Formula  Space group  Case  Method  Remark  Result
aqueous Ge-Si scission with OH⁻ as the etching species (GeH$_2$(SiH$_3$)-SiH$_3$ cluster for SiGe)  -  4 further explicit waters, etchant at 1 mol/L, an alternative to the lowest path found, associative path  ωB97M-V/SMD//B3LYP-D4  this method missed its lab check; ωB97M-V's barriers for Ge and SiGe are far above those from measured etch rates  activation free energy at 25 °C (largest rise from the reactants or any earlier minimum) 120.0 kJ/mol
interstitial H near the SiO$_2$/4H-SiC interfaces on both polar faces (model 3)  -  5.0 Å into the amorphous SiO2 from interface 1, the Si face, (0001), of 4H-SiC against SiO2, bonded to 1 O at charge +1, bonded to 1 Si at charge -1  DFT-r2SCAN  one site in one model; the same calculation in HSE06 missed its lab check  effective U for charge state 0 -1.12 eV
wurtzite-type AlN containing 2.08 at.% substitutional arsenic on an anion basis  -  stress-free, Al48N47As cell  r2SCAN+rVV10  -  ρ 3.324 g/cm^3; effective polar phonon frequency perpendicular to the c axis 668 cm-1; ω$_{eff}$,∥ of the polar phonons (∥ c) 607 cm-1
gas-phase formation of MoO$_2$FI and SiH$_2$FI from MoO$_2$F$_2$ and SiH$_2$I$_2$ via ligand exchange  -  -  r2SCAN-D4//ωB97X-D3(BJ)  not checked against measurements  enthalpy of reaction at 298 K -51.5 kJ/mol
cyclo[CH$_2$CHCHCH$_2$CHCHCHCH](ads) + O(ads) → cyclo[CH$_2$CHCHCHCHCHCHCH](ads) + OH(ads) on Rh(100)  -  -  harmonic transition-state theory on RPBE//rev-vdW-DF2  -  200 °C forward rate constant per site at unit coverages, log10(k/s⁻¹) 1.5; 300 °C forward rate constant per site at unit coverages, log10(k/s⁻¹) 3.4; 400 °C forward rate constant per site at unit coverages, log10(k/s⁻¹) 4.8; base-10 logarithm of the per-site reverse rate constant in s⁻¹ at 300 °C and unit coverages -1.6
CHC(O)CO* → CHC(C)O* + O* on Ir(100)  -  -  r2SCAN+rVV10//rev-vdW-DF2  the same calculation in rev-vdW-DF2 missed its lab check  forward activation barrier from the adsorbed reactant 0.90 eV
aqueous [WF(OH)5]²⁻  -  octahedral, triplet  B3LYP-D4/C-PCM with no outer waters  -  O-H bond distance (most positive H) 0.970 Å; ZPVE 169.4 kJ/mol; number of atoms directly bonded to the tungsten atom 6
amorphous In-Ga-Zn oxide (In:Ga:Zn = 10:1:1)  -  O atom (bonded to 4 In; 2.99 Å from the defect) at an O vacancy holding one H (charge -1; as H on metal; the missing O was bonded to 2 In and 1 Ga; nearest metals In at 1.6 Å, In at 2.1 Å, Ga at 2.4 Å, Zn at 3.6 Å and In at 3.9 Å)  DFT-r2SCAN  not checked against measurements; a learned potential made the glass; it may ionize in a larger cell; metals trap two of the electrons, and in HSE06 such forms are almost never as stable as charge +1; without the cell's charged background, about 0.2 eV higher per unit of positive charge; with the core hole its sign may differ  O 1s BE shift (initial state only) vs. mean O BE of the defect-free film 0.32 eV; ΔE$_B$(O 1s, initial state) with respect to the same site in the defect-free cell -0.02 eV
aqueous-phase hydrolysis of the In-O linkage by H$_3$O⁺ in the In(OH)F(H$_2$O)-OIn(OH)$_2$(H$_2$O) cluster representing In$_2$O$_3$  -  3 further explicit waters, etchant at 1 mol/L, hydrolysis  ωB97M-V/SMD//B3LYP-D4  this method missed its lab check; the metal has fewer neighbors than in many solids, so may react far more easily than its film; the metal may hold too few waters; ωB97M-V's barriers on metals are below measured ones; forms with a further bridge, which can be much lower, were left out  gas-phase electronic contribution to ΔG‡ at 25 °C 32.3 kJ/mol; continuum solvation term of the activation Gibbs energy ΔG‡ at 25 °C 11.3 kJ/mol; zero-point energy contribution to the Gibbs free energy of activation at 25 °C -1.7 kJ/mol; ΔH$_{therm}$ contribution to ΔG‡(25 °C) -2.3 kJ/mol; −TΔS contribution to ΔG‡ at 25 °C 2.8 kJ/mol
shorted FeCAP made of (001)-oriented Pca21 Hf$_{0.5}$Zr$_{0.5}$O$_2$ and W(110) electrodes  -  8 cation planes thick, ordered alloy, bcc W strained to fit the film, abrupt single-domain model, polarization counted from cubic fluorite, polarized from bottom to top, with one added H atom between cation planes 1 and 2 from the bottom, one per 79 Å², neutral cell, planes counted from the interface that the polarization points away from  r2SCAN+rVV10  not checked against measurements  band shift due to the defect at cation plane 7, relative to E$_F$ -0.05 eV; band shift due to the defect at cation plane 8, relative to E$_F$ 0.00 eV
perovskite CaTiO3 with 1 Mg for Ti and 1 W for Ti in 8 formula units  -  lowest arrangement found, stress-free, space group P1  DFT-PBEsol  not checked against measurements  calculated band-gap energy 1.97 eV
Li at the Σ5 (310)[001] symmetric tilt grain boundary in fcc Cu  -  one solute atom per 0.81 nm²  DFT-r2SCAN  not checked against measurements  surface binding energy of the solute relative to a substitutional site in bulk Cu, negative for binding, for the site inherited from the cleaved boundary -0.65 eV
cubic Y2O3  Ia-3  Bi on Y's site, charge -3, spin 1/2, on the Y site with 6 O at a mean 2.28 Å, about C1 symmetry, nucleus: O with 3 Y at 2.20 to 2.26 Å and 1 Bi at 2.36 Å, 2.36 Å from the atom with the most spin  DD-PBE0 on HSE06 geometries  this charge is never the stable one  isotropic ¹⁷O hyperfine constant A$_{iso}$ -16.5 MHz; anisotropic ¹⁷O hyperfine coupling constant b (A∥ = a + 2b) -7.84 MHz; nuclear quadrupole coupling constant of ¹⁷O -2.88 MHz; site spin magnetisation (Voronoi-cell integration) 0.061 electrons
NbN  P$\bar{6}$m2, #187  Na at the Nb position (NaNb)  DFT-r2SCAN  a structure wasn't relaxed in its final electronic state  q$_{Bader}$(Na) 0.80 e; atomic magnetic moment of sodium 0.02 μ_B; defect relaxation volume 0.1 Å³; minimum Na-N distance 2.33 Å; minimum Na-Nb distance 2.82 Å
a-InZnO (In:Zn = 1:2)  -  In atom (bonded to 6 O at 2.15 to 2.28 Å), defect-free, quenched sample 5  LAK on r2SCAN geometries  such values missed their lab check, which had only other elements; a learned potential made the glass  nuclear quadrupole interaction constant C_Q(¹¹⁵In) -53 MHz
cleavage of hydrogen from surface-bound CH$_3$N, with CH$_2$N and H both staying adsorbed, on Ni$_2$Al$_3$(10$\bar{1}$1) terminated by aluminum  -  -  r2SCAN+rVV10//rev-vdW-DF2  the same calculation in rev-vdW-DF2 missed its lab check  forward activation barrier from the adsorbed reactant 0.90 eV